Calculated properties

melt-quenched amorphous SiN$_{0.111}$ (2.528 g/cm3) was studied in r²SCAN+rVV10 (remark: a learned potential made the glass), where its harmonic heat capacity (100 K) equals 0.281 J/(g K), its harmonic heat capacity (150 K) equals 0.442 J/(g K), its harmonic heat capacity (200 K) equals 0.566 J/(g K), its harmonic heat capacity (250 K) equals 0.654 J/(g K), its harmonic heat capacity (300 K) equals 0.717 J/(g K) and its harmonic heat capacity (400 K) equals 0.796 J/(g K).
melt-quenched amorphous Si–Ca–O–N (21.9 at.% Si, 19.4 at.% Ca, 49.2 at.% O and 9.4 at.% N) was studied in r²SCAN+rVV10 (remark: a learned potential made the glass), where its harmonic heat capacity (500 K) equals 0.899 J/(g K) and its harmonic heat capacity (600 K) equals 0.944 J/(g K).